Simulation summary

With DFT-HSE06, we obtain for CsGa12H12K11 (space group C2/m) (dopant pair: middle) (remark: doubtful: it includes the strain energy of another functional's geometry) a pair association energy (negative favors association) of 0.157 eV. With Stillinger-Weber (force field), we obtain for CdHgZnSe3 (space group Cm) a mean atomic volume of 26.1 Å3/atom. Calculations on a sheet of Pd2GeO6 (space group C2/m) (2 layers) with r2SCAN+D3(BJ) yield an EA of 6.49 eV. Calculations on a neutral native yttrium interstitial (Y_i) in P2Pd4Y (space group P42/mnm) (relative to the pure elements, supercell of 28 atoms) with DFT-PBEsol (remark: doubtful: the cell, or its vacuum, may be too small for this result) yield a defect formation energy of 4.15 eV.